compound	symmetry	functional	lattice constant a [Å]	lattice constant c [Å]	density [g/cm³]	mean distance to the nearest neighbour [Å]
tetragonal Co3InSn2	P4mm, #99	r2SCAN+rVV10	3.065	10.80	8.655	2.623